First-principles data

[rVV10] epsilon-InSe, substitutional Rh impurity at the Se site (site 1 of 2), site fraction 1/16 (remark: doubtful): net spin moment of the cell = 0.310 μB, largest spin moment on one atom = 0.028 μB
[DFT (LDA)] Ru2Co5, (0001) film, about 14 Å thick ({111} on the underlying cubic axes): density of states within about 0.2 eV of the Fermi level = 1.493 states/eV per atom, spin polarisation near the Fermi level = -33.34 %, largest spin moment on one atom = 1.648 μB
[PBEsol+DMFT] Ni3Au [I4/mmm, no. 139]: largest lasting moment of a d shell in the paramagnet = 0.381 μB, largest instantaneous moment of a d shell = 1.027 μB
[TM] Ti2NbZn [I4/mmm], (100) surface, 3.9 Å film: work function = 4.02 eV